## near-interfacial H_i defect in an a-Al2O3/a-In3GaZn2O8 stack, 3.2 Å into the amorphous Al2O3 from interface 1, bonded to 1 O at charge +1, bonded to 3 Al at charge -1
DFT-HSE06 results
remark: one site in one model; one charge is only metastable; this method missed its lab check; includes rebonding
configuration-coordinate difference ΔQ between the +1 and 0 charge states: 7.1 amu^½ Å